DFT results

Within MVS, MgZn2SeTe2 (space group Immm) is found to have a mean density of states in a window of roughly ±0.2 eV centred on EF of 0.092 states/eV per atom.